Computed values

With RS-DDH, we obtain for a Zr-for-Zn substitution (ZrZn) (site 3 of 3) in 6H-zinc sulfide (site fraction 1/18) (remark: doubtful) a net spin moment of the cell of 2 μB and a largest spin moment on one atom of 1.174 μB.
With r2SCAN+rVV10, we obtain for the (10-11) surface of W6Ni7 (R-3m) (4.0 Å film) a density of states within about 0.2 eV of the Fermi level of 1.082 states/eV per atom.
With r2SCAN+SOC, we obtain for Ba2AuCu3As4 (C222) a density of states within about 0.4 eV of the Fermi level of 0.360 states/eV per atom.
With PBEsol, we obtain for a Rb-for-Ba substitution (RbBa) in barium zirconium iron oxide (Ba2ZrFeO6) (Fm-3m, No. 225) (site fraction 1/6) a density of states within about 0.4 eV of the Fermi level of 0.286 states/eV per atom, a spin polarisation near the Fermi level of -94.99 %, a net spin moment of the cell of 7 μB and a largest spin moment on one atom of 1.820 μB.